Calculated properties

r2SCAN+rVV10 with HSE06 band edges run on TmN(100) covered by Cu(100) (remark: this method failed a lab check: a barrier's change between two metals on one substrate; 4f levels left out) finished: electron injection barrier = -0.148 eV, hole injection barrier = 1.08 eV
r2SCAN+rVV10 with HSE06 band edges run on ZrO2-ended BaZrO3(001) (cubic perovskite structure) with an Os(0001) overlayer finished: electron injection barrier = 2.05 eV
r2SCAN+rVV10 with HSE06 band edges run on CeO2(110) covered by ErMg(110) (remark: this method failed a lab check: a barrier's change between two metals on one substrate; 4f levels left out) finished: electron injection barrier = 0.727 eV, hole injection barrier = 2.75 eV
r2SCAN+rVV10 with HSE06 band edges run on Bi2TeO6(111) covered by Au(111) (remark: this method failed a lab check: a barrier's change between two metals on one substrate) finished: electron injection barrier = 0.620 eV, hole injection barrier = 2.35 eV
r2SCAN+rVV10 with HSE06 band edges run on CaWO4(001) (scheelite structure) with an Ag(111) overlayer finished: electron injection barrier = 1.09 eV
r2SCAN+rVV10 with HSE06 band edges run on Fd-3m SrPd2(111) on I-42d CuAlS2(103) (remark: this method failed a lab check: a barrier's change between two metals on one substrate) finished: electron injection barrier = 1.86 eV, hole injection barrier = 1.27 eV
r2SCAN+rVV10 with HSE06 band edges run on MgO(110) (rock salt structure) with a Co(0001) overlayer finished: electron injection barrier = 2.95 eV
r2SCAN+rVV10 with HSE06 band edges run on YOF(0001) (rhombohedral oxyfluoride structure) with a Mg(0001) overlayer finished: electron injection barrier = 1.80 eV